Relaxed structures from a DFT study of the gas-phase ligand exchange MoO2Br2 + GeH4 → MoH(O)2Br + GeH3Br

They can include metastable forms and fragments. Learned potentials proposed many of the starting structures.

The products' complex (2 Br, 1 Ge, 4 H, 1 Mo and 2 O atoms, singlet), relaxed in ωB97X-D3(BJ):
10
pbc="F F F"
Mo 1.295 -0.797 0.991
Br 1.597 0.43 3.059
Br -1.234 0.788 1.032
O 2.433 -2.005 1.074
O 1.581 0.033 -0.426
Ge -1.38 0.832 -1.296
H -0.026 -1.812 0.66
H -0.327 1.83 -1.761
H -1.129 -0.599 -1.758
H -2.81 1.3 -1.575
